Compound; Space group; Functional; Strong-absorption onset (α = 10 μm⁻¹) [eV]; R at 589 nm [%]; Refractive index at a wavelength of 589 nm; Refractive index at a wavelength of 193 nm; 193 nm extinction coefficient
CdPb₃Se₄; #38; HSE06; 1.926; 45.51; 4.980; 1.082; 1.893